Within LDA, a carbon substitutional on gallium (CGa) in chalcopyrite CuGaS2 (25% C doping) is found to have a total spin moment per cell of 0.947 μ_B and a largest single-site spin moment (m_max) of 0.174 μ_B. Within r²SCAN+D3(BJ)-ATM, an indium substitutional on titanium (InTi) (site 2 of 3) in Li2O13Ti6 [C2/m, monoclinic] (1 of 12 replaced) is found to have a total spin moment per cell of 1 μ_B and a largest single-site spin moment (m_max) of 0.647 μ_B. Within PBEsol, Zn substituting for In in Na5InS4 [P21/m] (1 in 4) (remark: doubtful: the moment doesn't fit the electron count, so bands are partly filled on this k-mesh) is found to have a total spin moment per cell of 0.750 μ_B and a largest single-site spin moment (m_max) of 0.163 μ_B. A cobalt substitutional on selenium (CoSe) (site 2 of 3) in Se3Zr [P2_1/m, monoclinic] (1 of 24 replaced) was studied in r2SCAN (remark: doubtful: the moment doesn't fit the electron count, so bands are partly filled on this k-mesh), where its total spin moment per cell equals 2 μ_B and its largest single-site spin moment (m_max) equals 1.864 μ_B.